Simulation summary

crystal; system; theory; remark; energy of the heaped or upright form less the flat-lying form [eV]
5-atom niobium nucleus on the clean TiN(100) surface; unreacted adsorbed state; RPBE; the same calculation in r2SCAN+rVV10 missed its lab check; -0.13
6-atom tin nucleus on the clean MgO(100) surface; unreacted adsorbed state; PBEsol; "the same calculation in r2SCAN+rVV10 missed its lab check; the flat form isn't level"; -0.95
2-atom antimony cluster on the (111) surface of copper; unreacted adsorbed state; RPBE; the same calculation in r2SCAN+rVV10 missed its lab check; 1.76
a 4-atom Pt cluster on bare α-Al2O3(0001); unreacted with the surface; PBEsol; "the same calculation in r2SCAN+rVV10 missed its lab check; the flat form isn't level"; 0.60